Computed values

formula  case  theory  remark  calculated Eg(doped) − Eg(undoped), taken between host-like band edges [eV]
SiGe (space group F-43m) doped with 3.7×10²⁰ cm⁻³ C occupying 1.56% of the Ge sublattice  atomically ordered alloy, neutral dopants on a regular lattice, r2SCAN cell of the dopant-free crystal, SOC off  LAK on r2SCAN geometries  the same calculation in HSE06 missed its lab check; other states lie between the host-like edges  -0.024
R3m phase of InGaZnO4 with aluminum impurities occupying 4% of the gallium lattice sites (4.9×10²⁰ per cm³)  crystal with separate Ga and Zn layers, neutral dopants in a periodic supercell, undoped r2SCAN lattice parameters, without SOC  LAK on r2SCAN geometries  the same calculation in HSE06 missed its lab check  0.020
Zn-site-doped ZnO (P63mc, [Sr]/([Sr]+[Zn]) = 6.25%, N_Sr = 2.6×10²¹ cm⁻³)  without spin-orbit coupling, periodic arrangement of neutral dopant atoms, undoped bulk r2SCAN cell dimensions  HSE06 on r2SCAN geometries  this method missed its lab check  0.101
Ga-substituted SiGe (F-43m, Ge-site dopant fraction 6.25%, dopant concentration 1.5×10²¹ cm⁻³)  atomically ordered alloy, neutral dopants on a regular lattice, r2SCAN cell of the dopant-free crystal, SOC off  HSE06 on r2SCAN geometries  this method missed its lab check  -0.096
InGaZnO4:Lu (R3m, 25% substitution on the Ga site, [Lu] = 3.1×10²¹ cm⁻³)  crystal with separate Ga and Zn layers, neutral dopants in a periodic supercell, undoped r2SCAN lattice parameters, without SOC  LAK on r2SCAN geometries  the same calculation in HSE06 missed its lab check  0.171
bulk Ge (Fd-3m) containing In_Ge defects at a site fraction of 1.56% (6.8×10²⁰ cm⁻³)  neutral dopants in a periodic supercell, undoped r2SCAN lattice parameters, without SOC, CBM taken at L  HSE06 on r2SCAN geometries  this method missed its lab check; the band edge that is followed isn't the host's outermost in this method  -0.092
3C-SiC (F-43m) with Ge on 3.12% of the Si sites (1.5×10²¹ cm⁻³)  periodic array of neutral dopants, at the undoped r2SCAN lattice, no spin-orbit coupling  LAK on r2SCAN geometries  the same calculation in HSE06 missed its lab check  0.008
β-Ga2O3 (C2/m) containing Hf_Ga defects at 9.5×10²⁰ cm⁻³ (2.5% of all Ga sites)  uncharged dopants in a regular array, each next to 6 oxygen atoms, r2SCAN lattice as before doping, SOC ignored  HSE06 on r2SCAN geometries  this method missed its lab check  -0.031
InP (F-43m) with Se on 6.25% of the P sites (1.2×10²¹ cm⁻³)  periodic array of neutral dopants, at the undoped r2SCAN+rVV10 lattice, no spin-orbit coupling  HSE06 on r2SCAN geometries  this method missed its lab check  -0.060
In2O3 (Ia-3) with H on 4.17% of the O sites (1.9×10²¹ cm⁻³)  periodic array of neutral dopants, at the undoped r2SCAN lattice, no spin-orbit coupling  HSE06 on r2SCAN geometries  this method missed its lab check  0.320
Si3Ge:Bi (P-4m2, 12.5% of Ge sites, [Bi] = 1.5×10²¹ cm⁻³)  atomically ordered alloy, neutral dopants on a regular lattice, r2SCAN cell of the dopant-free crystal, SOC off  HSE06 on r2SCAN geometries  this method missed its lab check  -0.406
InGaZnO4:Ta (R3m, 25% substitution on the In site, [Ta] = 3.1×10²¹ cm⁻³)  crystal with separate Ga and Zn layers, neutral dopants in a periodic supercell, undoped r2SCAN lattice parameters, without SOC  TASK on r2SCAN geometries  the same calculation in HSE06 missed its lab check; dopant states pin the Fermi level, so the carrier count is an estimate  -0.066